With a photodiode's simulation (drift-diffusion, with HSE06's gap and AMSET on r2SCAN's bands), we obtain for SnGeSe4 (I-4) (wavelength: 470, thickness: 500, diameter: 20, bias: 1.2, gap: HSE06, bands: semilocal) a photodiode cut-off frequency of 24.81 GHz, a QE at 470 nm of 98 %, a η × f_3dB of 24.29 GHz and a J_sat of 4884.1 A/cm². Calculations on the (01-15) facet of titanium molybdenum carbide TiMo2C2 (R-3m) with r2SCAN meta-GGA yield an E_surf of 1.82 J/m².